{"compound": "1T-vanadium ditelluride", "method": "rev-vdW-DF2+SOC", "density of electronic states g(E) within roughly 0.2 eV on either side of the Fermi level [states/eV per atom]": 0.749, "largest atomic spin magnetic moment [μB]": 0.809, "magnitude of the largest atomic orbital magnetic moment [μB]": 0.011}
{"compound": "AuIn4P2 (gold indium phosphide)", "space_group": "C2/m, no. 12", "method": "DFT (PBEsol)", "E_f [eV/atom]": -0.04}
{"compound": "Ce4Pt3GeIn2", "space_group": "Amm2", "method": "DFT (PBEsol)", "Voigt–Reuss–Hill shear modulus [GPa]": 39.10, "VRH Young's modulus [GPa]": 104.0, "Hill-averaged Poisson ratio": 0.330, "longitudinal wave velocity of the polycrystalline aggregate [km s⁻¹]": 3.793, "aggregate shear-wave velocity VS [km s⁻¹]": 1.913, "Debye temperature derived from elastic moduli [K]": 226.2}
{"compound": "Fe5Si (iron silicide)", "space_group": "C2/m, no. 12", "system": "no spin", "method": "r²SCAN+SOC", "density of electronic states g(E) within roughly 0.2 eV on either side of the Fermi level [states/eV per atom]": 1.500, "energy relative to the ferromagnetically initialized state [meV per Fe atom]": 713.9}
{"compound": "KFeF6", "space_group": "R-3", "method": "WC", "largest atomic spin magnetic moment [μB]": 2.342}
{"compound": "Cs2SnCl2At2", "space_group": "I4/mmm, no. 139", "system": "at 2 GPa", "method": "HSE12", "electron effective mass m* [m_e]": 0.25}
{"compound": "Bi2CN2O2", "space_group": "P-3m1, no. 164", "method": "HSE06 hybrid DFT", "calculated VBM–CBM gap [eV]": 2.97}
{"compound": "FeNb2S6 (iron niobium sulfide)", "space_group": "Cm, no. 8", "method": "HSE06+D3", "calculated VBM–CBM gap [eV]": 1.84}
{"compound": "Sr3MoO6 (strontium molybdenum oxide)", "space_group": "C2/m, no. 12", "system": "at 20 GPa", "method": "GW (G₀W₀@r²SCAN)", "strong-absorption onset (α = 10 μm⁻¹) [eV]": 4.609, "optical reflectance for 589 nm light [%]": 13.24, "RI at 589 nm": 2.144, "extinction coefficient at 589 nm": 0.000, "RI at 193 nm": 1.626, "extinction coefficient at 193 nm": 1.288}
{"compound": "intermetallic Mg8Ag6AlGa", "space_group": "I4/mmm, no. 139", "method": "r2SCAN meta-GGA", "density of electronic states g(E) within roughly 0.4 eV on either side of the Fermi level [states/eV per atom]": 0.282}
{"compound": "CaPtPdGe2 (calcium platinum palladium germanide)", "space_group": "I-4m2, no. 119", "method": "HSE06 hybrid DFT", "calculated VBM–CBM gap [eV]": 0.00}
{"compound": "titanium aluminum carbide 312", "space_group": "P63/mmc, no. 194", "system": "+1.5% shear strain between [1-100] and [0001]", "method": "PET-OMat-S (machine-learned potential)", "energy relative to the unstrained structure [meV per atom]": 1.024, "shear stress [GPa]": 1.701}